Simulation summary

formula & system & theory & remark & result \\
\hline
perovskite-phase BaZrO$_{3}$ with 1 calcium substituted for zirconium and 1 oxygen vacancy for every 8 formula units & most stable of the arrangements considered, mechanically free, symmetry Pm, pseudocubic a, b, c from shortest to longest & PBEsol on r2SCAN+rVV10 geometries & not checked against measurements & mean Born effective charge Z*$_{aa}$ of Ca 2.16 e; average Z*$_{bb}$(Ca) 3.04 e; ⟨Z*$_{cc}$⟩ of Ca 3.05 e; mean Born effective charge Z*$_{aa}$ of O -2.77 e; average Z*$_{bb}$(O) -2.82 e; ⟨Z*$_{cc}$⟩ of O -2.84 e \\
Ruddlesden–Popper (RP) compound Ca$_{5}$Ti$_{4}$O$_{13}$ & sp. gr. Cmc21, zero external stress, indexed on the ideal Ruddlesden-Popper cell, b ≥ a & PBEsol on r2SCAN+rVV10 geometries & not checked against measurements & mean Born effective charge Z*$_{aa}$ of Ca 2.41 e; average Z*$_{bb}$(Ca) 2.41 e; ⟨Z*$_{cc}$⟩ of Ca 2.55 e; mean Born effective charge Z*$_{aa}$ of Ti 6.85 e; average Z*$_{bb}$(Ti) 6.85 e; ⟨Z*$_{cc}$⟩ of Ti 6.27 e \\